Computed values

| formula | system | functional | remark | equilibrium trap charge state with EF at Ev of a-Hf₀.₅Zr₀.₅O₂ [e] | equilibrium charge state at EF = EC in a-Hf₀.₅Zr₀.₅O₂ [e] |
|---|---|---|---|---|---|
| V_O defect in the interface region of a-Hf₀.₅Zr₀.₅O₂ on a-SiO₂ | 1.2 Å into the amorphous Hf0.5Zr0.5O2 from interface 1 | TASK | one site in one model; shallow levels aren't counted; a nearby site is lower; a lower state of another sort isn't counted; a lower structure may be missing | 2 | 0.00 |